DFT results

## F adatom on the Al-terminated NiAl(100) surface, 1.5 F atoms/nm², most stable site
rev-vdW-DF2 results
imaginary vibrational frequency of F in the fixed host (lowest of three modes): 55 cm⁻¹
F vibrational frequency (second highest of three modes, frozen lattice): 23 cm⁻¹
frozen-host frequency of the hardest of the three vibrational modes of the fluorine atom: 559 cm⁻¹